4H-SiC, hydrogen–gallium defect pair (Hᵢ–Ga_Si), 4H polytype, charge -1, spin 1/2, on the quasi-cubic site of Si, about Cs symmetry, nucleus: C with 3 Si at 1.85 to 1.87 Å, 1 Ga at 2.01 Å and 1 H at 2.07 Å, 2.07 Å from the atom with the most spin, mean of 2 alike
functional: PBEsol on HSE06 geometries
remark: this charge is never the stable one
isotropic ¹³C hyperfine coupling a: 24.5 MHz
axial ¹³C hyperfine coupling b (A∥ = a + 2b): 4.61 MHz
net spin on the atom (in its Voronoi cell): 0.045 electrons

diffusion of the pair of substitutional Ta and a vacancy on Al sites in bulk Al3Sc
functional: DFT (r2SCAN)
remark: this method missed its lab check
migration barrier: 1.56 eV

gaseous MoO2(OEt), name: ethoxodioxomolybdenum
functional: G0W0@ωB97X-D3(BJ)//ωB97X-D3(BJ)
remark: not checked against measurements
binding energy of occupied level 7 (counted from the highest, with levels of like energy grouped): 13.4 eV
binding energy of occupied level 8 (counted from the highest, with levels of like energy grouped): 14.1 eV
binding energy of occupied level 9 (counted from the highest, with levels of like energy grouped): 14.1 eV
binding energy of occupied level 10 (counted from the highest, with levels of like energy grouped): 14.2 eV
binding energy of occupied level 11 (counted from the highest, with levels of like energy grouped): 15.7 eV
binding energy of occupied level 12 (counted from the highest, with levels of like energy grouped): 16.9 eV

gaseous Ru(cod)(CO)3, name: tricarbonyl(1,5-cyclooctadiene)ruthenium
functional: G0W0@ωB97X-D3(BJ)//ωB97X-D3(BJ)
remark: not checked against measurements
binding energy of occupied level 19 (counted from the highest, with levels of like energy grouped): 15.8 eV
binding energy of occupied level 20 (counted from the highest, with levels of like energy grouped): 15.9 eV
binding energy of occupied level 21 (counted from the highest, with levels of like energy grouped): 16.8 eV
binding energy of occupied level 22 (counted from the highest, with levels of like energy grouped): 17.4 eV
binding energy of occupied level 23 (counted from the highest, with levels of like energy grouped): 18.2 eV
binding energy of occupied level 24 (counted from the highest, with levels of like energy grouped): 18.5 eV

decomposition of SiHCl₃* to SiHCl₂* + Cl* over Ni/Si-terminated NiSi(111) in the presence of coadsorbed PF₃ (2.6 nm⁻²), simulation cell of 1.16 nm² in the surface plane
functional: r2SCAN+rVV10//rev-vdW-DF2
remark: the same calculation in rev-vdW-DF2 missed its lab check on clean surfaces' barriers; the layer rearranges into a higher form than its reference, and a lower one may exist; the saddle is mainly another motion than the bond's breaking; it binds differently on the clean surface
energy of the transition state less that on the clean surface, both relative to the gas: -0.05 eV

α-cristobalite SiO₂(101) with OSiMe3 and OH coverages of 2.4 and 2.4 nm⁻², O atom (in a molecule with no bond to the surface; bonded to H and S; donating an H bond to O) of intact adsorbed MeSO3H, adsorbate coverage of 0.61 per nm²
functional: r2SCAN ΔSCF on r2SCAN+rVV10 geometries
remark: its lab check passed, but had no case like this; one of several forms of this termination
core-level O 1s binding energy (from the vacuum level of the adsorbate-free surface, calibrated to one measured line): 538.50 eV
core-level O 1s binding-energy shift (relative to the substrate's own line): 1.23 eV
initial-state part of the O 1s shift (relative to the substrate's own line): 1.15 eV
final-state (screening) part of the O 1s shift (relative to the substrate's own line): 0.08 eV

alpha-Al₂O₃ (R3̄c, #167), copper–calcium defect pair (Cuᵢ–Ca_Al), charge +2, spin 1, about C1 symmetry, nucleus: O with 4 Al at 1.90 to 2.13 Å and 1 Cu at 1.92 Å, 1.92 Å from the atom with the most spin
functional: DD-PBE0 on HSE06 geometries
isotropic ¹⁷O hyperfine coupling a: -20.9 MHz
axial ¹⁷O hyperfine coupling b (A∥ = a + 2b): -14.9 MHz
net spin on the atom (in its Voronoi cell): 0.154 electrons

vacuum-separated ZrO₂ (001) slab containing 6 cation planes and constructed from the non-centrosymmetric orthorhombic structure (space group Pca2_1), polar direction [001], HCl taken up on top and bottom (1 each per 27 Å² cell), faces identified by the polarization of the freshly cut slab
functional: LDA on r2SCAN+rVV10 geometries
remark: not checked against measurements; the film left that phase as it relaxed, and what it became depends on the search; sensitive to the arrangement of H
vacuum level at the polarization's positive face minus that at its negative face: 0.83 eV

o-HfO₂ (Pca2₁, #29), zirconium–nitrogen defect pair (Zr_Hf–N_O), charge 0, spin 1/2, on the O site with 3 Hf at a mean 2.10 Å, about C1 symmetry, nucleus: N with 2 Hf at 2.10 to 2.18 Å and 1 Zr at 2.19 Å, part of the defect and with the most spin
functional: hybrid DFT (HSE06)
remark: the electron may be partly the host's own
principal ¹⁴N hyperfine value (smallest in size): -18.0 MHz
principal ¹⁴N hyperfine value (middle in size): -18.7 MHz
principal ¹⁴N hyperfine value (largest in size): 92.5 MHz
core-polarization part of the isotropic ¹⁴N hyperfine coupling: -37.5 MHz

CH₄/ZrN(100), clean surface, undissociated, 0.73 molecules/nm²
functional: vdW-DF2
remark: the same calculation in r2SCAN+rVV10 missed its lab check; the program warned about an electronic state
adsorption energy (negative if bound): -0.18 eV

entrance-channel complex of the gas-phase Ta(CH₃)₃Cl₂ + HCOOH → Ta(HCOO)(CH₃)₃Cl + HCl protolysis, multiplicity: singlet
functional: ωB97X-D3(BJ)
entropy at 298 K and 1 bar relative to the separated reactants: -165.2 J/(mol K)
total Hirshfeld charge on the first reactant's atoms: -0.13 e

α-quartz GeO₂, fluorine–fluorine defect pair (F_O–F_O), charge -1, spin 1/2, about C1 symmetry, nucleus: O with 2 Ge at 1.72 to 1.81 Å, 3.96 Å from the atom with the most spin
functional: r2SCAN on HSE06 geometries
remark: this charge is never the stable one; in a test radical the isotropic part was over 25% off the all-electron value
isotropic ¹⁷O hyperfine coupling a: -99.4 MHz
axial ¹⁷O hyperfine coupling b (A∥ = a + 2b): -8.78 MHz

OH⁻ attack on an Al(NH₂)₂(NH₃)-NHAl(NH₂)₂(NH₃) cluster representing AlN with Al–N bond rupture in aqueous medium, hydrolysis in 1 M etchant with 3 extra explicit solvent waters
functional: ωB97M-V/C-PCM//B3LYP-D4
remark: this method missed its lab check; the change with temperature is unreliable; a structure keeps a stray imaginary mode; the metal has fewer neighbors than in many solids, so may react far more easily than its film; the metal may hold too few waters; ωB97M-V's barriers on metals are below measured ones; forms with a further bridge, which can be much lower, were left out
log10 of the Eyring rate per bond in s⁻¹ (80 °C, 1 mol/L of etchant): 7.5

Si(100)(2×1) with two Br atoms per dimer (one on each Si), etch step (*Si)2SiBr2 + H2O(g) → (*Si)SiBr2(OH) + *SiH (H2O breaking the Si-Si back bond; once the site has reacted with 1 Br2), periodic slab with a lateral area of 1.18 nm²
functional: r2SCAN+rVV10
remark: includes the strain of a crowded layer; one ligand starts as a bridge to another atom; other bonds change too
zero-point correction to the activation barrier (from the adsorbed state): 0.01 eV
zero-point correction to the transition-state energy (relative to the separated reactants): 0.06 eV
zero-point correction to the reaction energy (from the separated reactants to the product): 0.04 eV

zinc and zirconium co-doped GaN, hexagonal BN-like polymorph with planarity enforced, 8.33% and 8.33% of cation sites respectively, pinned to the wurtzite polymorph's (0001) surface mesh, biaxial in-plane strain of 0%, cation disorder from a single Ga₄₀Zn₄Zr₄N₄₈ SQS
functional: DFT (LDA)
remark: not checked against measurements
energy relative to the wurtzite film: 444.8 meV per formula unit

ZrB2 (P6/mmm), dissolved Hf, rich limits set by the pure elements or spontaneous vacancies, ignoring other compounds
functional: RPBE on r2SCAN geometries
remark: the same calculation in r2SCAN missed its lab check; may not be converged with the cell's size; this route is in doubt
equilibrium activation energy of diffusion by Zr vacancies, from its most stable site (Zr-rich): 10.98 eV
equilibrium activation energy of diffusion by Zr vacancies, from its most stable site (B-rich): 7.99 eV

interstitial oxygen close to the interface of o-Hf₀.₅Zr₀.₅O₂(100) with amorphous SiO₂, on the a-SiO₂ side, 4.4 Å from interface 1, bonds to Si: 2 at charge 0, 2 at charge -2
functional: hybrid DFT (HSE06)
remark: one site in one model; the defect moves or rebonds away from this site; not converged with the cell's size; its depth differs with its charge; this method missed its lab check; includes rebonding
vertical level above valence band of orthorhombic Hf0.5Zr0.5O2 (charge -2 to -1): 1.77 eV
relaxation energy after the vertical transition (charge -2 to -1): 2.81 eV
mass-weighted displacement ΔQ between the charge states (-1/-2): 18.9 amu^½ Å

subsurface interstitial N under the stepped Ir(211) surface, the most weakly bound atom of an adsorbed layer of 9.6 N atoms/nm² (7 per cell), with the others left on the surface, most stable site 2.15 to 4.3 Å deep
functional: r2SCAN+rVV10 on rescaled rev-vdW-DF2 geometries
remark: the same calculation in rev-vdW-DF2 missed its lab check on pure metals; reference state: metastable, as a structure with two adatoms bonded lies lower
energy relative to N on the surface: 1.45 eV

SiH₃CH₃* → CH₃* + SiH₃* over CoSi(100) terminated by Co and Si, iPr-amd precoverage 1.3 nm⁻², 1.56 nm² cell, iPr-amd: N,N'-diisopropylacetamidinate
functional: r2SCAN+rVV10//rev-vdW-DF2
remark: the same calculation in rev-vdW-DF2 missed its lab check on clean surfaces' barriers; the barrier may be too high, as the path starts above the reactants' lowest state; the slab's lower magnetic state isn't used
reverse activation barrier from the separately adsorbed products: 1.33 eV
energy of the transition state relative to the gas-phase reactant: -0.34 eV

amorphous Ga-Zn-O with Ga:Zn = 1:2, Zn atom (bonded to 3 O; to 4 O without the defect; 2.55 Å from the defect) at an O vacancy holding one H (charge +1; as H on metal; the missing O was bonded to 1 Ga and 2 Zn; nearest metals Ga at 1.8 Å, Zn at 1.9 Å, Zn at 2.6 Å, Zn at 3.4 Å and Ga at 3.4 Å)
functional: HSE06 on r2SCAN geometries
remark: such values missed their lab check; a learned potential made the glass
quadrupole coupling C_Q of ⁶⁷Zn: 52.6 MHz

monoclinic Ga₂O₃, gallium-site iron (Fe_Ga), octahedral Ga site, charge state +1, 2 unpaired electrons, no free-carrier scattering, 1×10²⁰ cm⁻³, direction-averaged
functional: HSE06 (partly with r2SCAN force constants) + T-matrix and Boltzmann transport
remark: the same calculation in r2SCAN missed its lab check on dopants that give free carriers; the defect's scattering is probably a little low; leaves out scattering by the defect's spin or reorientation; the change in the bonds probably reaches beyond the atoms calculated
lattice thermal conductivity at 200 K: 25.3 W/(m K)
lattice thermal conductivity at 400 K: 11.2 W/(m K)
lattice thermal conductivity at 600 K: 7.36 W/(m K)

the aqueous cleavage of the Si-O bond of SiF3-OTi(OH)3 (a cluster model of a silicate of Ti) by OH⁻, 3 further explicit waters, etchant at 1 mol/L, associative path
functional: ωB97M-V/SMD//B3LYP-D4
remark: this method missed its lab check; includes the metal's uptake of water; the metal may hold too few waters; forms with a further bridge, which can be much lower, were left out
Gibbs energy of the reactant complex relative to the separated reactants (25 °C): -44.1 kJ/mol
Gibbs energy of the first transition state relative to the separated reactants (Si-O forms and H transfer, 25 °C): -22.3 kJ/mol
Gibbs energy of the first intermediate relative to the separated reactants (adduct, 25 °C): -67.1 kJ/mol
Gibbs energy of the second transition state relative to the separated reactants (Si-O forms, 25 °C): -37.1 kJ/mol
Gibbs energy of the second intermediate relative to the separated reactants (adduct, 25 °C): -41.8 kJ/mol
Gibbs energy of the third intermediate relative to the separated reactants (adduct, 25 °C): -44.5 kJ/mol

hexagonal La₂O₃(0001), originally bare, with an adsorbed HCl density of 5.8 nm⁻², removal of one surface atom as LaCl3(g), lateral cell area of 1.20 nm²
functional: r2SCAN+rVV10
remark: not checked against measurements; a rebuilt layer, which a real surface needn't reach; an upper bound
removal energy (at the easiest site found, with any ligands taken from the surface): 6.11 eV

reaction Co(CF₃)(CO)₄(g) + e⁻ → Co(CO)₄⁻(g) + CF₃(g)
functional: ωB97M-V//ωB97X-D3(BJ)
remark: not checked against measurements; far from the other functionals; the double hybrid and the other functionals disagree
thermochemical threshold energy at 0 K: -0.08 eV